At the r2SCAN level, SrCa2RhO5 [Immm] shows an average atomic basin volume of strontium from Bader analysis of 17.3 Å3, an average atomic basin volume of calcium from Bader analysis of 11.7 Å3, an average atomic basin volume of rhodium from Bader analysis of 10.2 Å3 and an average atomic basin volume of oxygen from Bader analysis of 13.7 Å3.
At the r2SCAN level, K3LiCd2H8 [P-3m1] shows a conduction-band effective mass of 0.55 m0.
At the r2SCAN level, La2PtAl3 [P63/mmc] shows a free-carrier plasma frequency of 3.45 eV, a root-mean-square Fermi velocity of 3.89 ×10⁵ m/s, a product of resistivity and mean free path of 17.4 ×10⁻¹⁶ Ω m², an ω_p,min of 3.07 eV, a largest principal value of ω_p of 4.10 eV and a ρλ along the most favorable axis of 11.9 ×10⁻¹⁶ Ω m².
According to r2SCAN+rVV10, Cs3Tl2InCl6 [C2/m] has an energy offset between the first and second valence bands of 0.61 eV.
At the r2SCAN+rVV10 level, Rb2PtI4Cl2 [C2/m] shows a computed minimum vertical gap between the valence and conduction bands of 0.86 eV and a computed fundamental gap including spin–orbit effects of 0.67 eV.
According to r2SCAN+rVV10 shifted to the HSE06 gap, C16H12O2 [P21] has a n(0) of 1.81, an ion-clamped dielectric constant of 3.26, a real part of the complex refractive index at 589 nm of 1.86, a Δn(λ → ∞) of 0.188, a birefringence at a wavelength of 589 nm of 0.219 and a ν_d of 19.
According to r2SCAN+rVV10, (HNO3)(XeF2) [Pnma] has a 11 component of the elastic stiffness tensor in Voigt notation of 32.6 GPa, a 12 component of the elastic stiffness tensor in Voigt notation of 9.3 GPa, a 13 component of the elastic stiffness tensor in Voigt notation of 7.2 GPa, a 22 component of the elastic stiffness tensor in Voigt notation of 28.6 GPa, a 23 component of the elastic stiffness tensor in Voigt notation of 6.9 GPa and a 33 component of the elastic stiffness tensor in Voigt notation of 32.8 GPa.
At the r2SCAN+U level, Ba2Y2CuPtO8 [Pnma] shows an average Ba Bader charge of 1.58 e, an average Y Bader charge of 2.19 e, an average Cu Bader charge of 1.17 e, an average Pt Bader charge of 1.49 e and an average O Bader charge of -1.28 e.
According to r2SCAN+U, PbNiAtO6 [P312] has a cell volume per atom of 13 Å3/atom.
At the r2SCAN level, Ca6O5F [C2/m] shows a 46 component of the elastic stiffness tensor in Voigt notation of 7.9 GPa.
At the HSE06 level, Tl2TiGe3O9 [P63/m] shows a computed bandgap of 4.0 eV.
At the r2SCAN+rVV10 shifted to the HSE06 gap level, LaInS2 [R3m] shows a n_⊥c (λ = 589 nm) of 3.01 and a c-axis refractive index at 589 nm of 3.25.
At the r2SCAN level, IrCu2Ga8 [C2/m] shows an absorption cross section per unit volume of a small sphere in water from 400 to 700 nm of 11 μm²/μm³ and an absorption cross section per unit volume of a small sphere in water from 700 to 1350 nm of 3.1 μm²/μm³.
At the r2SCAN level, RbTl(BH4)2 [R-3m] shows an occupation n_4p per Rb atom of 6.0, a centre of gravity of the occupied Rb 4p states with respect to the top of the valence band of -8.82 eV, an occupation n_6s per Tl atom of 2.0, a centre of gravity of the occupied Tl 6s states with respect to the top of the valence band of -2.19 eV, an occupation n_6p per Tl atom of 0.4 and a centre of gravity of the occupied Tl 6p states with respect to the top of the valence band of -2.85 eV.
According to r2SCAN, Au2Zn [Immm] has a cell volume per atom of 16 Å3/atom.
At the r2SCAN level, BaPdSn6 [P4/mmm] shows an average atomic basin volume of barium from Bader analysis of 30.7 Å3, an average atomic basin volume of palladium from Bader analysis of 21.7 Å3 and an average atomic basin volume of tin from Bader analysis of 30.1 Å3.
At the r2SCAN+U level, schafarzikite-type NiSb2O4 shows a principal component of the electric field gradient at the nickel site of 3.95 ×10²¹ V/m², a Ni quadrupolar asymmetry parameter η_Q of 0.05, an unsigned quadrupole coupling constant (QCC) of Ni of 15.5 MHz, a highest Ni NQR frequency of 7.73 MHz, a principal component of the electric field gradient at the antimony site of -38.3 ×10²¹ V/m² and a Sb quadrupolar asymmetry parameter η_Q of 0.15.
At the r2SCAN+rVV10 level, NaTl3Pa2Te6 [C2/m] shows a conduction-band effective mass of 3.20 m0.
According to r2SCAN+rVV10, La3As2Te [Immm] has a principal component of the electric field gradient at the arsenic site of 2.26 ×10²¹ V/m², an As quadrupolar asymmetry parameter η_Q of 0.39, an unsigned quadrupole coupling constant (QCC) of As of 17.0 MHz, a highest As NQR frequency of 8.70 MHz, a principal component of the electric field gradient at the tellurium site of -4.36 ×10²¹ V/m² and a Te quadrupolar asymmetry parameter η_Q of 0.00.
According to HSE06, PbOsBr6 [C2/c] has a computed bandgap of 1.5 eV.
According to r2SCAN, Ti5Rh6Sn [Immm] has an occupation n_3d per Ti atom of 2.7, a centre of gravity of the occupied Ti 3d states with respect to the Fermi energy of -2.34 eV, an occupation n_4d per Rh atom of 8.3, a centre of gravity of the occupied Rh 4d states with respect to the Fermi energy of -3.17 eV, an occupation n_5s per Sn atom of 1.3 and a centre of gravity of the occupied Sn 5s states with respect to the Fermi energy of -8.76 eV.
According to r2SCAN, the 193Ir nuclear gamma resonance (NGR) spectrum of Mg3Ir3CuGa2 [P-62m] has an isomeric shift of iridium referred to Ir metal of -0.39 mm/s.
According to r2SCAN, Ti3Mn2RuSi3 [Amm2] has a Fermi-level density of states of 0.48 per eV per atom.
According to r2SCAN, Rb3MgF6 [I4/m] has a magnetic moment of 0.1 μB/atom.